Rb₂Ni(CO₃)₂ (R3̄m) was studied in r2SCAN+U shifted to the HSE06 gap, where its onset of direct absorption at 1 per μm equals 5.06 eV, its computed onset above band gap equals 0.50 eV, its onset of direct absorption at 10 per μm equals 6.00 eV, its direct absorption at 589 nm equals 0.00 per μm and its efficiency of an ideal solar cell 0.5 μm thick by direct absorption equals 0.0 %.

SrFeAl₉ (P6₃/mmc) was studied in DFT (r2SCAN), where its electrons per atom (filled shells, Fe 3d) equals 7.3, its band centre from the Fermi level (filled shells, Fe 3d) equals -1.57 eV, its electrons per atom (filled shells, Al 3p) equals 2.2 and its band centre from the Fermi level (filled shells, Al 3p) equals -3.57 eV.

Sr₆Bi₂O₁₁ (P1) was studied in r2SCAN shifted to the HSE06 gap, where its onset of direct absorption at 1 per μm equals 3.41 eV, its computed onset above band gap equals 0.33 eV, its onset of direct absorption at 10 per μm equals 3.70 eV, its direct absorption at 589 nm equals 0.00 per μm and its efficiency of an ideal solar cell 0.5 μm thick by direct absorption equals 1.7 %.

Within DFT (r2SCAN), Sr₃Ga₄Ge₄ (C2/m) is found to have an elastic constant (C44) of 23.5 GPa, an elastic constant (C55) of 31.7 GPa, an elastic constant (C66) of 43.6 GPa, an elastic constant (C15) of 5.8 GPa, an elastic constant (C25) of -6.3 GPa and an elastic constant (C35) of 3.2 GPa.